DFT results

amorphous InGaZnO4 (cooled at 270 K/ps), O atom (bonded to 1 In, 1 Ga and 2 Zn; 2.49 Å from the defect) at an O vacancy holding one H (charge +1; as H on metal; the missing O was bonded to 2 In and 2 Ga; nearest metals Ga at 1.8 Å, In at 2.1 Å, Ga at 2.3 Å, In at 2.5 Å and In at 3.6 Å) by HSE06 on r²SCAN geometries (remark: such values missed their lab check; a learned potential made the glass) -> ¹⁷O quadrupolar coupling constant C_Q 4.70 MHz
a-SiO2 (4.1 F/nm²), etch step (*O)SiF3 + HF(g) → *OH + SiF4(g) (HF breaking the last Si-O back bond; once the site has reacted with 1 HF), four-coordinate Si site, Si-F = 1.56/1.57/1.57 Å and Si-O = 1.61 Å in the initial state, 1.61 Å bond dissociates, 1.45 nm² periodic cell by r²SCAN+rVV10 (remark: one patch of a glass that a learned potential made; one site of one small amorphous model; the surface is metastable, as it has a lower form) -> product O-H bond length (new bond) 0.97 Å